SnBiSbTe$_{4}$ [R3m], 2D slab, 1L nanosheet by rev-vdW-DF2 → ionization energy 5.17 eV
Ga$_{5}$AlN$_{3}$P$_{3}$ [P3m1], neutral Ga-on-Al antisite defect (GaAl), 48-atom cell, chemical potentials of the pure elements by MACE-MPA-0+D3(BJ) (machine-learned potential) → formation enthalpy 1.56 eV
B$_{2}$NP [R3m] by DFT-PBEsol → length of lattice vector a 2.893 angstrom, c-axis lattice parameter 14.42 angstrom, density 3.175 g/cm³, average nearest-neighbor distance ⟨d$_{NN}$⟩ 1.684 angstrom, average distance from P to its 4 nearest neighbors 1.875 angstrom
ordered Ge$_{1.5}$Si$_{1.5}$N$_{4}$ [Imm2], neutral Si monovacancy (VSi) (6-fold site), 28-atom supercell by B3LYP (remark: doubtful: the cell, or its vacuum, may be too small for this result) → computed largest gap near E$_{F}$ 3.578 eV, computed E$_{gap}$ (HOMO-LUMO) 3.578 eV
Al₄TeSeS₂, 2D sheet by DFT-PBEsol (remark: doubtful) → ionization energy 5.29 eV
Cu$_{3}$Sn intermetallic [P6$_{3}$/mmc] by DFT-r2SCAN → electronic density of states near the Fermi level (within about 0.4 eV) 0.244 states/eV per atom
Ni$_{4}$TiSiO$_{8}$ [F$\bar{4}$3m] by HSEsol → computed largest gap near E$_{F}$ 4.078 eV, computed E$_{gap}$ (HOMO-LUMO) 4.078 eV, maximum spin magnetic moment on a single atom 1.682 μB
magnesium metasilicate [C2/m] by DFT (LDA) → computed lowest direct bandgap 4.796 eV; vs observed: MgSiO3 (enstatite, Pbca): band gap 8.8 eV (300 K, normal-incidence specular reflectance)